Calculated properties

1. interface between PtSn2 and InGaAs2(110): r2SCAN with HSE06 band edges (remark: this method failed its lab check) Schottky barrier height for electrons 0.03 eV, Schottky barrier height for holes 0.49 eV
2. Pd3B on Ge(001): r2SCAN with HSE06 band edges (remark: this method failed its lab check) Schottky barrier height for electrons 0.58 eV, Schottky barrier height for holes 0.07 eV
3. NbB on H-terminated diamond(111): r2SCAN with HSE06 band edges (remark: this method failed its lab check) Schottky barrier height for electrons 3.92 eV, Schottky barrier height for holes 1.38 eV
4. Pd(001)/LiNbO3(11−20): r2SCAN+rVV10 with HSE06 band edges Schottky barrier height for electrons 1.41 eV
5. interface between ZrW2 and O-terminated diamond(111): r2SCAN with HSE06 band edges (remark: this method failed its lab check) Schottky barrier height for electrons 3.54 eV, Schottky barrier height for holes 1.76 eV
6. Co(0001)/LiF(001): r2SCAN+rVV10 with HSE06 band edges Schottky barrier height for electrons 6.54 eV
7. MoN(10-10) (P63mc)/Ba2ZrO4(001) (I4/mmm) Schottky contact: r2SCAN+rVV10 with HSE06 band edges (remark: this method failed a lab check: a barrier's change between two metals on one substrate) Schottky barrier height for electrons 0.83 eV, Schottky barrier height for holes 3.78 eV
8. HoAs(100) (Fm-3m)/InP(100) (F-43m) Schottky contact: r2SCAN+rVV10 with HSE06 band edges (remark: this method failed a lab check: a barrier's change between two metals on one substrate; 4f levels left out) Schottky barrier height for electrons 0.84 eV, Schottky barrier height for holes 0.54 eV
9. interface between ZrSi2 and In2AsP(110): r2SCAN with HSE06 band edges (remark: this method failed a lab check: a barrier's change between two contacts on one III–V crystal; this method failed a lab check: a barrier's change between two nitrides or other such compounds on Si or Ge) Schottky barrier height for electrons 0.19 eV, Schottky barrier height for holes 0.56 eV
10. YSi2(103) (I41/amd)/V2MoO8(100) (Cmm2) Schottky contact: r2SCAN+rVV10 with HSE06 band edges (remark: this method failed a lab check: a barrier's change between two metals on one substrate) Schottky barrier height for electrons -0.02 eV, Schottky barrier height for holes 1.97 eV
11. interface between YIr2 and SiGe(110): r2SCAN with HSE06 band edges (remark: this method failed its lab check) Schottky barrier height for electrons 0.62 eV, Schottky barrier height for holes 0.42 eV
12. interface between IrO2 and AlN(10-10): r2SCAN with HSE06 band edges (remark: this method failed its lab check) Schottky barrier height for electrons 3.29 eV, Schottky barrier height for holes 2.32 eV